DFT results

Calculations on tetragonal Na₃WO₄Cl in No. 129 with CAM-B3LYP yield a computed widest gap near the Fermi level of 9.306 eV and a computed gap between filled and empty levels of 9.306 eV.
Calculations on neutral S on the Te site (S_{Te}) (site 2 of 2) in monoclinic Cd₈S₃Se₃Te₂ in No. 6 (32-atom cell) with r2SCANh yield a computed widest gap near the Fermi level of 1.493 eV and a computed gap between filled and empty levels of 1.493 eV.
Calculations on a neutral C vacancy defect (Vac_{C}) in trigonal Y₂CI₂ in No. 164 (45-atom cell) with TPSSh (remark: doubtful: the k-mesh, or the interpolation on it, may be too coarse) yield a computed widest gap near the Fermi level of 0.517 eV, a computed gap between filled and empty levels of 0.346 eV, a net spin moment of the cell of 2 μB and a largest spin moment on one atom of 0.092 μB.
With HSE, we obtain for Zn incorporated on the In sublattice (Zn_{In}) (site 3 of 3) in triclinic In₃Ga₅P₂As₆ in No. 1 (1 in 6) a computed widest gap near the Fermi level of 0.759 eV and a computed gap between filled and empty levels of 0.000 eV.